{"compound": "rhombohedral chromic bromide", "method": "rVV10", "softest optical mode frequency at q = 0 (negative if unstable) [cm⁻¹]": 70.32}